crystal & theory & remark & thermochemical threshold at 0 K [eV] \\
\hline
the gas-phase dissociative ionization e⁻ + HfF3(NMe2) → HfF3 + NMe2⁺ + 2 e⁻ & B2GP-PLYP-D3(BJ)//ωB97X-D3(BJ) & not checked against measurements; a ground state's spin is unsure; the ion is taken intact, though it has a lower isomer & 13.00 \\